Computed values

* Sr2Pd6AuSb (C2/m), 121Sb Mössbauer spectrum: DFT-r2SCAN antimony isomer shift referenced to InSb 1.73 mm/s, nuclear quadrupole coupling constant of antimony 6.13 mm/s, EFG tensor eigenvalue Vzz for Sb -14.0 ×10²¹ V/m², Sb quadrupolar asymmetry parameter ηQ 0.29
* Pd3AuBi2Sb6 (R-3), 121Sb Mössbauer spectrum: DFT-r2SCAN antimony isomer shift referenced to InSb -1.44 mm/s, nuclear quadrupole coupling constant of antimony 3.38 mm/s, EFG tensor eigenvalue Vzz for Sb -7.70 ×10²¹ V/m², Sb quadrupolar asymmetry parameter ηQ 0.91
* CoFeMnSb (F-43m), Mössbauer hyperfine parameters of 121Sb: DFT-r2SCAN antimony isomer shift referenced to InSb 4.03 mm/s, nuclear quadrupole coupling constant of antimony 0.00 mm/s
* CrSbTe4 (C2/m), Mössbauer hyperfine parameters of 121Sb: r2SCAN+rVV10 antimony isomer shift referenced to InSb -3.12 mm/s, nuclear quadrupole coupling constant of antimony -1.98 mm/s, EFG tensor eigenvalue Vzz for Sb 4.52 ×10²¹ V/m², Sb quadrupolar asymmetry parameter ηQ 0.03
* Pt2Ca2Sb (C2/c), Mössbauer hyperfine parameters of 121Sb: DFT-r2SCAN antimony isomer shift referenced to InSb 1.53 mm/s, nuclear quadrupole coupling constant of antimony -4.22 mm/s, EFG tensor eigenvalue Vzz for Sb 9.62 ×10²¹ V/m², Sb quadrupolar asymmetry parameter ηQ 0.72
* Ta4C2SbAs (P-6m2), Mössbauer hyperfine parameters of 121Sb: DFT-r2SCAN antimony isomer shift referenced to InSb 1.08 mm/s, nuclear quadrupole coupling constant of antimony 4.83 mm/s, EFG tensor eigenvalue Vzz for Sb -11.0 ×10²¹ V/m², Sb quadrupolar asymmetry parameter ηQ 0.00
* PdSbS (Pca21), Mössbauer hyperfine parameters of 121Sb: DFT-r2SCAN antimony isomer shift referenced to InSb -2.03 mm/s, nuclear quadrupole coupling constant of antimony -8.94 mm/s, EFG tensor eigenvalue Vzz for Sb 20.4 ×10²¹ V/m², Sb quadrupolar asymmetry parameter ηQ 0.14
* Cd3Hg3Sb2Br6 (P-3m1), Mössbauer hyperfine parameters of 121Sb: r2SCAN+rVV10 antimony isomer shift referenced to InSb 0.71 mm/s, nuclear quadrupole coupling constant of antimony 0.85 mm/s, EFG tensor eigenvalue Vzz for Sb -1.94 ×10²¹ V/m², Sb quadrupolar asymmetry parameter ηQ 0.00
* Tm5Sb3 (P63/mcm), Mössbauer hyperfine parameters of 121Sb: r2SCAN+rVV10 antimony isomer shift referenced to InSb 1.78 mm/s, nuclear quadrupole coupling constant of antimony -2.80 mm/s, EFG tensor eigenvalue Vzz for Sb 6.38 ×10²¹ V/m², Sb quadrupolar asymmetry parameter ηQ 0.13
* Ga2Cs2Sb2O7 (P-3m1), Mössbauer hyperfine parameters of 121Sb: DFT-r2SCAN antimony isomer shift referenced to InSb -1.19 mm/s, nuclear quadrupole coupling constant of antimony 14.23 mm/s, EFG tensor eigenvalue Vzz for Sb -32.5 ×10²¹ V/m², Sb quadrupolar asymmetry parameter ηQ 0.00
* MgLaBaSbO6 (F-43m), Mössbauer hyperfine parameters of 121Sb: DFT-r2SCAN antimony isomer shift referenced to InSb 8.71 mm/s, nuclear quadrupole coupling constant of antimony 0.00 mm/s
* Ca2Ni4SbAs3 (P-4m2), 121Sb Mössbauer spectrum: DFT-r2SCAN antimony isomer shift referenced to InSb 0.37 mm/s, nuclear quadrupole coupling constant of antimony 9.49 mm/s, EFG tensor eigenvalue Vzz for Sb -21.6 ×10²¹ V/m², Sb quadrupolar asymmetry parameter ηQ 0.00
* Ba2InSbO6 (Fm-3m), 121Sb Mössbauer spectrum: DFT-r2SCAN antimony isomer shift referenced to InSb 8.38 mm/s, nuclear quadrupole coupling constant of antimony 0.00 mm/s
* AlNaK2Sb2 (Ibam), Mössbauer hyperfine parameters of 121Sb: r2SCAN+rVV10 antimony isomer shift referenced to InSb 1.01 mm/s, nuclear quadrupole coupling constant of antimony 6.90 mm/s, EFG tensor eigenvalue Vzz for Sb -15.7 ×10²¹ V/m², Sb quadrupolar asymmetry parameter ηQ 0.12
* SnAuSbTe3 (P21/m), Mössbauer hyperfine parameters of 121Sb: r2SCAN+rVV10 antimony isomer shift referenced to InSb -6.08 mm/s, nuclear quadrupole coupling constant of antimony -0.64 mm/s, EFG tensor eigenvalue Vzz for Sb 1.46 ×10²¹ V/m², Sb quadrupolar asymmetry parameter ηQ 0.90
* SrSbTeO6 (P-31c), Mössbauer hyperfine parameters of 121Sb: DFT-r2SCAN antimony isomer shift referenced to InSb 7.48 mm/s, nuclear quadrupole coupling constant of antimony -1.74 mm/s, EFG tensor eigenvalue Vzz for Sb 3.98 ×10²¹ V/m², Sb quadrupolar asymmetry parameter ηQ 0.00
* Au3Ho3Sb4 (I-43d), Mössbauer hyperfine parameters of 121Sb: DFT-r2SCAN antimony isomer shift referenced to InSb 0.48 mm/s, nuclear quadrupole coupling constant of antimony 9.66 mm/s, EFG tensor eigenvalue Vzz for Sb -22.0 ×10²¹ V/m², Sb quadrupolar asymmetry parameter ηQ 0.00
* simple cubic Sb, Mössbauer hyperfine parameters of 121Sb: r2SCAN+rVV10 antimony isomer shift referenced to InSb -2.51 mm/s, nuclear quadrupole coupling constant of antimony 0.00 mm/s
* InBa2SbTe5 (Cmc21), Mössbauer hyperfine parameters of 121Sb: r2SCAN+rVV10 antimony isomer shift referenced to InSb -6.51 mm/s, nuclear quadrupole coupling constant of antimony 4.26 mm/s, EFG tensor eigenvalue Vzz for Sb -9.72 ×10²¹ V/m², Sb quadrupolar asymmetry parameter ηQ 0.15
* HgBiSb (P21/m), 121Sb Mössbauer spectrum: r2SCAN+rVV10 antimony isomer shift referenced to InSb -2.69 mm/s, nuclear quadrupole coupling constant of antimony 2.35 mm/s, EFG tensor eigenvalue Vzz for Sb -5.37 ×10²¹ V/m², Sb quadrupolar asymmetry parameter ηQ 0.77
* TaTi2Sb (Ama2), Mössbauer hyperfine parameters of 121Sb: DFT-r2SCAN antimony isomer shift referenced to InSb 3.22 mm/s, nuclear quadrupole coupling constant of antimony -0.25 mm/s, EFG tensor eigenvalue Vzz for Sb 0.58 ×10²¹ V/m², Sb quadrupolar asymmetry parameter ηQ 0.01
* TiZrSbP (P-3m1), Mössbauer hyperfine parameters of 121Sb: DFT-r2SCAN antimony isomer shift referenced to InSb 1.06 mm/s, nuclear quadrupole coupling constant of antimony 2.89 mm/s, EFG tensor eigenvalue Vzz for Sb -6.58 ×10²¹ V/m², Sb quadrupolar asymmetry parameter ηQ 0.00
* Au3Rb3Sb2 (R-3m), Mössbauer hyperfine parameters of 121Sb: r2SCAN+rVV10 antimony isomer shift referenced to InSb 0.82 mm/s, nuclear quadrupole coupling constant of antimony -0.52 mm/s, EFG tensor eigenvalue Vzz for Sb 1.19 ×10²¹ V/m², Sb quadrupolar asymmetry parameter ηQ 0.00
* ZnPd6Sb (P4/mmm), Mössbauer hyperfine parameters of 121Sb: DFT-r2SCAN antimony isomer shift referenced to InSb 0.19 mm/s, nuclear quadrupole coupling constant of antimony -0.62 mm/s, EFG tensor eigenvalue Vzz for Sb 1.42 ×10²¹ V/m², Sb quadrupolar asymmetry parameter ηQ 0.00
* TiHfSb (Pnma), Mössbauer hyperfine parameters of 121Sb: DFT-r2SCAN antimony isomer shift referenced to InSb 2.59 mm/s, nuclear quadrupole coupling constant of antimony -2.90 mm/s, EFG tensor eigenvalue Vzz for Sb 6.60 ×10²¹ V/m², Sb quadrupolar asymmetry parameter ηQ 0.18
* Rh6Cr5Sb (C2/m), Mössbauer hyperfine parameters of 121Sb: DFT-r2SCAN antimony isomer shift referenced to InSb 2.77 mm/s, nuclear quadrupole coupling constant of antimony -0.59 mm/s, EFG tensor eigenvalue Vzz for Sb 1.34 ×10²¹ V/m², Sb quadrupolar asymmetry parameter ηQ 0.01
* RhNiMg2Sb2 (Ibam), Mössbauer hyperfine parameters of 121Sb: DFT-r2SCAN antimony isomer shift referenced to InSb 1.45 mm/s, nuclear quadrupole coupling constant of antimony 6.36 mm/s, EFG tensor eigenvalue Vzz for Sb -14.5 ×10²¹ V/m², Sb quadrupolar asymmetry parameter ηQ 0.15
* Bi4CrTi10Sb (I422), Mössbauer hyperfine parameters of 121Sb: DFT-r2SCAN antimony isomer shift referenced to InSb 2.82 mm/s, nuclear quadrupole coupling constant of antimony 1.35 mm/s, EFG tensor eigenvalue Vzz for Sb -3.08 ×10²¹ V/m², Sb quadrupolar asymmetry parameter ηQ 0.00
* BaCuBiSb (P4/nmm), 121Sb Mössbauer spectrum: r2SCAN+rVV10 antimony isomer shift referenced to InSb 0.92 mm/s, nuclear quadrupole coupling constant of antimony -2.49 mm/s, EFG tensor eigenvalue Vzz for Sb 5.68 ×10²¹ V/m², Sb quadrupolar asymmetry parameter ηQ 0.00
* Ba2YbSbO6 (Fm-3m), 121Sb Mössbauer spectrum: DFT-r2SCAN antimony isomer shift referenced to InSb 8.38 mm/s, nuclear quadrupole coupling constant of antimony 0.04 mm/s, EFG tensor eigenvalue Vzz for Sb -0.087 ×10²¹ V/m², Sb quadrupolar asymmetry parameter ηQ 0.00
* Mg3AcSb3 (R-3), Mössbauer hyperfine parameters of 121Sb: r2SCAN+rVV10 antimony isomer shift referenced to InSb 1.32 mm/s, nuclear quadrupole coupling constant of antimony 1.76 mm/s, EFG tensor eigenvalue Vzz for Sb 4.01 ×10²¹ V/m², Sb quadrupolar asymmetry parameter ηQ 0.97
* Y3SbAs2 (P-3m1), 121Sb Mössbauer spectrum: r2SCAN+rVV10 antimony isomer shift referenced to InSb 1.40 mm/s, nuclear quadrupole coupling constant of antimony 0.17 mm/s, EFG tensor eigenvalue Vzz for Sb -0.39 ×10²¹ V/m², Sb quadrupolar asymmetry parameter ηQ 0.00